DFT results

| Compound | Space group | Functional | Mean electron effective mass [electron masses] |
|---|---|---|---|
| manganese telluride (MnTe) | P6$_{3}$/mmc | r²SCAN+rVV10 | 0.61 |